Calculated properties

* Zr in place of one Ir atom 4.4 Å below the Al/Ir-terminated IrAl(110) surface: BEEF-vdW on rescaled rev-vdW-DF2 geometries (remark: the same calculation in rev-vdW-DF2 missed its lab check on pure metals) reaction energy ΔE for host + Zr(s) → Zr-substituted host + Ir(s) 2.19 eV
* N in place of one Si atom 4.4 Å below the Si-terminated C54-TiSi2(111) surface, axes a < b < c, N relaxes off the site: r2SCAN+rVV10 on rescaled rev-vdW-DF2 geometries (remark: the same calculation in rev-vdW-DF2 missed its lab check on pure metals; the clean surface is partly reconstructed; metastable, as a structure with a displaced host atom lies lower) E_subst for N replacing Si, with μ(N) = E(NH3, gas) − (3/2)E(H2, gas) and μ(Si) = E(solid Si) per atom 2.61 eV
* Al in place of one Ru atom 3.0 Å below the Ru(10-10) surface: BEEF-vdW on rescaled rev-vdW-DF2 geometries (remark: the same calculation in rev-vdW-DF2 missed its lab check on pure metals) reaction energy ΔE for host + Al(s) → Al-substituted host + Ru(s) -0.68 eV, seg. energy (ref. like site at depth 4.6 Å, negative favors this site) 0.01 eV
* Pt substituting for one Al atom at a depth of 2.1 Å in Al/Co-terminated CoAl(110): r2SCAN+rVV10 on rescaled rev-vdW-DF2 geometries (remark: the same calculation in rev-vdW-DF2 missed its lab check on pure metals; the slab may have a lower magnetic state) reaction energy ΔE for host + Pt(s) → Pt-substituted host + Al(s) 2.01 eV
* C in place of one Rh atom 3.3 Å below the Si-terminated MnP-type RhSi(011) surface, axes b < a < c, C relaxes off the site: rev-vdW-DF2 (remark: this method missed its lab check on pure metals; a whole plane shifted sideways, so it may depend on the slab's size) substitution energy E_subst with CH4 gas minus 2 H2 as the C source and solid Rh as the Rh sink 4.74 eV
* C in place of one Ti atom 4.2 Å below the Al-terminated γ-TiAl(110) surface, indices of the four-atom cell, C relaxes off the site: RPBE on rescaled rev-vdW-DF2 geometries (remark: the same calculation in rev-vdW-DF2 missed its lab check on pure metals) substitution energy E_subst with CH4 gas minus 2 H2 as the C source and solid Ti as the Ti sink 2.90 eV
* In in place of one Ir atom 4.6 Å below the stepped Ir(211) surface: rev-vdW-DF2 (remark: this method missed its lab check on pure metals) E_subst for In replacing Ir, with μ(In) = E(InH3, gas) − (3/2)E(H2, gas) and μ(Ir) = E(solid Ir) per atom -1.27 eV
* Mo3Si(110) slab containing one Si_Mo antisite defect 4.1 Å from its Si-terminated surface: rev-vdW-DF2 (remark: this method missed its lab check on pure metals) reaction energy ΔE for host + Si(s) → Si-substituted host + Mo(s) 1.06 eV
* N_Ti defect 5.1 Å beneath the Si/Ti-terminated (210) surface of TiSi, axes b < c < a, N relaxes off the site: BEEF-vdW on rescaled rev-vdW-DF2 geometries (remark: the same calculation in rev-vdW-DF2 missed its lab check on pure metals) E_subst for N replacing Ti, with μ(N) = E(NH3, gas) − (3/2)E(H2, gas) and μ(Ti) = E(solid Ti) per atom 4.08 eV
* Al-doped Rh(100) (one substitutional Al in the topmost layer): r2SCAN+rVV10 on rescaled rev-vdW-DF2 geometries (remark: the same calculation in rev-vdW-DF2 missed its lab check on pure metals) reaction energy ΔE for host + Al(s) → Al-substituted host + Rh(s) -2.08 eV, seg. energy (ref. like site at depth 3.7 Å, negative favors this site) -0.34 eV
* Al3Ta(110) slab with one Zn atom substituted at the Ta site 1.3 Å below its Al-terminated surface, off-site relaxation of Zn: BEEF-vdW on rescaled rev-vdW-DF2 geometries (remark: the same calculation in rev-vdW-DF2 missed its lab check on pure metals) reaction energy ΔE for host + Zn(s) → Zn-substituted host + Ta(s) 1.38 eV, seg. energy (ref. like site at depth 4.0 Å, negative favors this site) -0.50 eV
* single oxygen solute atom on a substitutional site 1.2 Å below the (110) surface of copper, off-site relaxation of O: BEEF-vdW on rescaled rev-vdW-DF2 geometries (remark: the same calculation in rev-vdW-DF2 missed its lab check on pure metals; metastable, as a structure with a displaced host atom lies lower) ΔE for host + H2O(g) → host with O replacing one Cu + H2(g) + Cu(s) 1.13 eV, seg. energy (ref. like site at depth 3.7 Å, negative favors this site) -1.41 eV
* Al-terminated Al3Ti(110) surface with one Al atom at 4.0 Å depth replaced by Sn: BEEF-vdW on rescaled rev-vdW-DF2 geometries (remark: the same calculation in rev-vdW-DF2 missed its lab check on pure metals) energy to substitute tin for aluminum, with solid α-tin and solid aluminum as reservoirs 0.73 eV
* Ga_Al in the topmost plane of θ-CuAl2(001) (Al termination): r2SCAN+rVV10 on rescaled rev-vdW-DF2 geometries (remark: the same calculation in rev-vdW-DF2 missed its lab check on pure metals; run without spin, though it may be magnetic) E_subst for Ga replacing Al, with μ(Ga) = E(GaH3, gas) − (3/2)E(H2, gas) and μ(Al) = E(solid Al) per atom -1.64 eV, seg. energy (ref. like site at depth 4.7 Å, negative favors this site) -0.33 eV
* substitutional Al at a top-layer Si site of the Si-terminated CoSi2(111) surface: BEEF-vdW on rescaled rev-vdW-DF2 geometries (remark: the same calculation in rev-vdW-DF2 missed its lab check on pure metals; the thin clean slab is slightly more stable with its upper planes slid) reaction energy ΔE for host + Al(s) → Al-substituted host + Si(s) 0.26 eV, seg. energy (ref. like site at depth 6.1 Å, negative favors this site) 0.16 eV
* substitutional Rh on the Ru site in amorphous Ru50Zr50, averaged over sites: PBEsol on r2SCAN geometries (remark: not checked against measurements; a learned potential made the glass) energy of substitution with Rh and Ru chemical potentials taken from the bulk elements -0.76 eV
* oxygen replacing one tantalum atom 3.7 Å below the nitrogen-terminated (10-11) face of ε-phase TaN, off-site relaxation of O: RPBE on rescaled rev-vdW-DF2 geometries (remark: the same calculation in rev-vdW-DF2 missed its lab check on pure metals; metastable, as a structure with a displaced host atom lies over 1 eV lower) ΔE for host + H2O(g) → host with O replacing one Ta + H2(g) + Ta(s) 3.62 eV
* ZrSi2(021) slab containing one Si_Zr antisite defect 4.6 Å from its Si-terminated surface, axes c < a < b: r2SCAN+rVV10 on rescaled rev-vdW-DF2 geometries (remark: the same calculation in rev-vdW-DF2 missed its lab check on pure metals; metastable, as a structure with a displaced host atom lies lower) reaction energy ΔE for host + Si(s) → Si-substituted host + Zr(s) 5.09 eV
* F-doped Pd(111) (one substitutional F in the topmost layer), off-site relaxation of F: BEEF-vdW on rescaled rev-vdW-DF2 geometries (remark: the same calculation in rev-vdW-DF2 missed its lab check on pure metals) ΔE for host + HF(g) → host with F replacing one Pd + ½ H2(g) + Pd(s) 1.05 eV, seg. energy (ref. like site at depth 4.5 Å, negative favors this site) -1.45 eV
* substitutional Hf on the W site in amorphous WN, averaged over sites: r2SCAN meta-GGA (remark: not checked against measurements; a learned potential made the glass) energy of substitution with Hf and W chemical potentials taken from the bulk elements -2.60 eV
* C-doped Mo(110) (one substitutional C in the topmost layer), off-site relaxation of C: RPBE on rescaled rev-vdW-DF2 geometries (remark: the same calculation in rev-vdW-DF2 missed its lab check on pure metals) substitution energy E_subst with CH4 gas minus 2 H2 as the C source and solid Mo as the Mo sink 2.55 eV, seg. energy (ref. like site at depth 4.4 Å, negative favors this site) -1.41 eV
* Al in place of one Ni atom 4.2 Å below the Al/Ni-terminated NiAl(110) surface: RPBE on rescaled rev-vdW-DF2 geometries (remark: the same calculation in rev-vdW-DF2 missed its lab check on pure metals) formation energy of substitutional Al on the Ni site, referenced to solid Al and ferromagnetic solid Ni 1.61 eV
* N_Rh defect 4.3 Å beneath the Al/Rh-terminated (110) surface of RhAl, off-site relaxation of N: BEEF-vdW on rescaled rev-vdW-DF2 geometries (remark: the same calculation in rev-vdW-DF2 missed its lab check on pure metals) E_subst for N replacing Rh, with μ(N) = E(NH3, gas) − (3/2)E(H2, gas) and μ(Rh) = E(solid Rh) per atom 4.22 eV
* Si-terminated PtSi(011) surface with one Si atom at 3.1 Å depth replaced by Cl, axis convention b < a < c: rev-vdW-DF2 (remark: this method missed its lab check on pure metals) ΔE for host + HCl(g) → host with Cl replacing one Si + ½ H2(g) + Si(s) 3.14 eV, seg. energy (ref. like site at depth 5.1 Å, negative favors this site) 0.13 eV